{"compound": "acetylacetone (enol) adsorbed on hydroxylated MgO(111), with 13.1 bridging OH per nm²", "system": "coverage 1.09 per nm², intact", "method": "rev-vdW-DF2//r2SCAN+rVV10", "remark": "not checked against measurements; at best metastable, as a reacted form is lower in r2SCAN+rVV10", "adsorption energy (negative if bound) [eV]": -0.49}
{"compound": "scission of surface-bound Al(CH₃)₂ into surface-bound Al(CH₃) and CH₃ on Co(0001)", "method": "rev-vdW-DF2", "remark": "this method missed its lab check", "barrier height from the adsorbed reactant to the transition state [eV]": 0.02}